Computed values

BaPtP (P213), neutral P vacancy, 24-atom cell | r2SCAN | electronic density of states near the Fermi level (within about 0.4 eV): 0.388 states/eV per atom
hexagonal ordered Hf0.5Ti0.5N (P-6m2), neutral N vacancy defect, 36-atom supercell | LDA | electronic density of states near the Fermi level (within about 0.4 eV): 0.328 states/eV per atom
B2 GaNi (Pm-3m), Mn at the Ni position, 1/16 substitution | PBE | electronic density of states near the Fermi level (within about 0.4 eV): 0.509 states/eV per atom | spin polarization P close to the Fermi level: -1.05 % | maximum spin magnetic moment on a single atom: 1.810 μB
rock-salt NbC, Mo at the Nb position, 1/16 substitution | LDA | electronic density of states near the Fermi level (within about 0.4 eV): 0.382 states/eV per atom
MgRh6P4 (P-6m2), O substituting for P (9-fold site), 1 in 12 | PBEsol | electronic density of states near the Fermi level (within about 0.4 eV): 0.403 states/eV per atom
monoclinic BiBaO3 (C2/m), N at the O position (3-fold site), x_N = 8.33% | revTPSS | electronic density of states near the Fermi level (within about 0.4 eV): 0.115 states/eV per atom
orthorhombic NiCo3Rh (Imm2) | r2SCAN+rVV10 | electronic density of states near the Fermi level (within about 0.4 eV): 0.926 states/eV per atom | spin polarization P close to the Fermi level: -62.83 % | maximum spin magnetic moment on a single atom: 1.950 μB
rhombohedral ordered In0.5Ga0.5Te (R-3m) | MS2 (remark: doubtful) | electronic density of states near the Fermi level (within about 0.4 eV): 0.364 states/eV per atom